Crystal, Symmetry, Theory, Mean electron mass [m_e]
NiSrLi₂H₈, No. 164, r2SCAN, 0.49
C₈H₂O₃Cl₂, No. 15, r²SCAN+rVV10, 7.10